* Sn3Ge2Si (I-4m2), (100) surface, 8.6 Å film, hydrogen-capped: HSE electron affinity 3.35 eV
* CoSn4 (Ccce, no. 68), (0 1 0) surface plane, 11.5 Å thick film: r²SCAN (remark: doubtful: this method may have relaxed the cell to another structure than the given one) work function 4.48 eV
* PbAt2 (P63mc, no. 186): DFT-LDA computed band gap 1.45 eV
* Co10CuNi (Cm, no. 8): OFR2 (remark: doubtful: it includes the strain energy of another functional's geometry) energy of formation 0.04 eV per atom
* HCuTlSeO5 (P21/m, no. 11), point defect Al(Tl), 1-in-4 replacement: HSE (remark: not the ground state; doubtful) computed widest gap near the Fermi level 1.377 eV
* W2Mo2GeSi7 (P4mm, no. 99): r²SCAN lattice constant a 3.222 Å, lattice constant c 15.72 Å
* YLuCl3F3 (Fmm2, no. 42): HSE06@PBE computed band gap 6.05 eV
* Mn5Co2 (C2/c, no. 15): MACE-MPA-0 (machine-learned potential) energy of formation -0.05 eV per atom
* TiHf2NbO8 (Cmm2, no. 35), point defect V(Hf)× (site 1 of 2), supercell of 24 atoms: r²SCAN mean outward shift of the defect site's first shell of neighbours 0.191 Å, largest shift of a host atom 0.230 Å
* Ru2Rh2NiAl5 (P4mm, no. 99), (1 1 0) surface plane, 4.2 Å thick film: r²SCAN surface energy 2.35 J/m²
* Ba4GeBr4 (C2/m, no. 12), (1 1 0) surface plane, 13.5 Å thick film: r²SCAN electron affinity 1.93 eV
* MgPd5Ga (P4/mmm, no. 123), point defect V(Pd)× (11-fold site), supercell of 28 atoms: rev-vdW-DF2 density of states within about 0.4 eV of the Fermi level 0.653 states/eV per atom
* La4SSe5 (Immm), neutral Se vacancy (site 1 of 2), 30-atom cell: GGA-PBEsol (remark: doubtful: the moment doesn't fit the electron count, so bands are partly filled on this k-mesh) net spin moment of the cell 0.666 μB, largest spin moment on one atom 0.049 μB
* Ir3Rh3Pt (R-3, no. 148): r²SCAN+SOC (remark: doubtful: it includes the strain energy of another functional's geometry) energy of formation -0.01 eV per atom
* AlSCl (P3m1, no. 156), sheet, 3 layers thick: vdW-DF-C09 (remark: doubtful) ionization potential 7.50 eV
* LiMnO2 (Fddd, no. 70), point defect Pb(Li), 1-in-8 replacement: r²SCAN substitution energy 5.14 eV
* MoRh3Al2 (P4/mmm, no. 123): HSE density of states within about 0.4 eV of the Fermi level 0.251 states/eV per atom
* CoCu2Pd6 (Immm, no. 71): MACE-MPA-0 (machine-learned potential) energy of formation -0.02 eV per atom
* CaCo4As2 (P42/mnm, no. 136): GGA-PBEsol computed band gap 0.00 eV
* Ta6C3N (R3, no. 146), point defect B(C) (site 3 of 3), 1-in-12 replacement: r²SCAN density of states within about 0.4 eV of the Fermi level 0.376 states/eV per atom
* CrPd14Ga (P4/mmm, no. 123), point defect V(Pd)× (site 2 of 5), supercell of 32 atoms: v2-sregTM (remark: doubtful) net spin moment of the cell 6.675 μB
* CaAu4Cd2 (I4/mmm, no. 139), (1 0 0) surface plane, 7.1 Å thick film: r²SCAN mean distance to the nearest neighbour 2.769 Å, distance between the film's outermost nuclei 5.793 Å, shortest distance between two atoms 2.670 Å
* AuBi2Sb (R-3m, no. 166): r²SCAN volume 28.5 Å³ per atom
* SrYF5 (C2/c, no. 15), point defect H(F) (2-fold site), 1-in-20 replacement: HSE lattice constant a 4.283 Å, lattice constant b 15.72 Å, lattice constant c 5.732 Å, mean distance from the doped site to its 2 nearest neighbours 2.251 Å, change in volume per atom -0.194 %